{"compound": "AZTS (Ag2ZnSnS4)", "space_group": "Pmn21", "method": "r2SCAN+rVV10", "elastic shear modulus [GPa]": 16, "Young's modulus E [GPa]": 46}